{"compound": "Pd2AgCu9Sn4 intermetallic", "space_group": "Pm, No. 6", "system": "Au_Cu center (site 3 of 9), 1 in 18", "method": "r2SCAN+D3(BJ)-ATM", "D(E) averaged from about 0.4 eV below to about 0.4 eV above EF [states/eV per atom]": 0.285}
{"compound": "Zr4BTe4", "space_group": "C2/m, No. 12", "system": "Se_Te center (4-fold site), 1 in 12", "method": "r2SCAN+SOC", "D(E) averaged from about 0.4 eV below to about 0.4 eV above EF [states/eV per atom]": 0.338}
{"compound": "Ba2CuO3", "space_group": "Immm", "method": "MVS", "remark": "doubtful: a missing or small moment may come from starting with too little spin, or none", "D(E) averaged from about 0.4 eV below to about 0.4 eV above EF [states/eV per atom]": 0.123}
{"compound": "Ta5Mo4Fe intermetallic", "space_group": "P4/mmm, No. 123", "system": "neutral v_Fe center, 40-atom cell", "method": "GGA-PBEsol", "D(E) averaged from about 0.4 eV below to about 0.4 eV above EF [states/eV per atom]": 0.722, "spin polarization around the Fermi energy [%]": 1.14, "largest local magnetic moment (spin contribution) [Bohr magnetons]": 0.825}
{"compound": "Ta2NbWCo8 intermetallic", "space_group": "P3m1, No. 156", "system": "neutral v_Co center (site 4 of 4), 36-atom cell", "method": "r2SCAN+rVV10", "D(E) averaged from about 0.4 eV below to about 0.4 eV above EF [states/eV per atom]": 1.096, "spin polarization around the Fermi energy [%]": -21.24, "net spin magnetisation per cell [Bohr magnetons]": 41.81, "largest local magnetic moment (spin contribution) [Bohr magnetons]": 1.834}
{"compound": "MgPt5Sn", "space_group": "P4/mmm", "system": "neutral Mg-on-Pt antisite (12-fold site), 28-atom cell", "method": "r²SCAN", "D(E) averaged from about 0.4 eV below to about 0.4 eV above EF [states/eV per atom]": 0.443}
{"compound": "Cu6ZnAl intermetallic", "space_group": "P-6m2, No. 187", "system": "neutral C_i center, 24-atom cell", "method": "r²SCAN", "D(E) averaged from about 0.4 eV below to about 0.4 eV above EF [states/eV per atom]": 0.267}
{"compound": "IrAl3", "space_group": "P63/mmc", "system": "Ga substituting for Ir, 5.56% Ga", "method": "r²SCAN", "D(E) averaged from about 0.4 eV below to about 0.4 eV above EF [states/eV per atom]": 0.191}
{"compound": "ScHfTi2Sb2", "space_group": "I4mm", "system": "Ta substituting for Ti, 1 in 10", "method": "HISS", "D(E) averaged from about 0.4 eV below to about 0.4 eV above EF [states/eV per atom]": 0.533}
{"compound": "PtCuTe4 (platinum copper telluride)", "space_group": "P2/m, No. 10", "system": "neutral v_Cu center, 48-atom cell", "method": "r2SCAN+SOC", "D(E) averaged from about 0.4 eV below to about 0.4 eV above EF [states/eV per atom]": 0.479}
{"compound": "Ag3In intermetallic", "space_group": "C2/m, No. 12", "system": "Pb_In center, 1 in 8", "method": "WC", "D(E) averaged from about 0.4 eV below to about 0.4 eV above EF [states/eV per atom]": 0.311}
{"compound": "Ti5C4N", "space_group": "R-3m, No. 166", "system": "Cl_C center (site 2 of 2), 1 in 16", "method": "HSE12", "D(E) averaged from about 0.4 eV below to about 0.4 eV above EF [states/eV per atom]": 0.183}